Computed values

* Fe2Co2BC in #6, -3% uniaxial strain along [100]: DFT-PBEsol magnetic moment per atom 0.73 μB per atom